DFT results

surface-hydroxylated m-HfO2(001) (7.6 OH_br/nm²), C atom (in C9H24HfN3; bonded to 3 H and N; one of 3 alike) of the adsorbed product of the step O-H* + Hf(NEtMe)4 → O-Hf(NEtMe)3* + HNEtMe, coverage 0.95 per nm²
functional: HSE06 ΔSCF on r2SCAN+rVV10 geometries
remark: not checked against measurements; the product may have lower forms
XPS chemical shift of C 1s referenced to C bonded to 3 H and one N in TEMAHf vapor: -0.60 eV

clean CoSi2(111) with the surface stacking sequence Si/Co/Si, C atom (bonded to 2 H, C and S) of intact adsorbed BuSH, coverage 0.91 per nm²
functional: PBEsol ΔSCF on r2SCAN+rVV10 geometries
remark: not checked against measurements
core-level C 1s binding-energy shift (relative to C bonded to 2 H, C and S in gaseous BuSH, after adding the adsorbate-free surface's work function): -1.36 eV

4H-SiC with SiO2 films on its polar faces (model 3), C atom (bonded to 1 O at 1.48 Å and 3 Si at 1.89 to 1.91 Å; 3.2 Å from the defect's centre; 0.8 Å into the 4H-SiC from the interface at the C face (000-1) of 4H-SiC) at a C dangling bond (backed by three Si) with added F (charge 0; at the interface at the C face (000-1) of 4H-SiC) in a stack
functional: r2SCAN ΔSCF on HSE06 geometries
remark: atoms' shifts narrowly missed their lab check; one small model of the interface
ΔBE (C 1s, same atom, with defect minus without): 0.03 eV

4H-silicon carbide, H_i-Mg_Si complex, 4H polytype, charge -1, on the Si site with 4 C at 1.88 to 1.89 Å, atom: C with 1 H at 1.09 Å, 3 Si at 1.87 to 1.88 Å and 1 Mg at 2.55 Å, 1.1 Å from the defect
functional: r2SCAN ΔSCF
remark: such values missed their lab check; it made C-H's shift too negative
C 1s binding energy shift with respect to the corresponding site in the pristine bulk: 0.07 eV
C 1s core-level binding energy shift relative to the average over C sites in the perfect crystal: 0.10 eV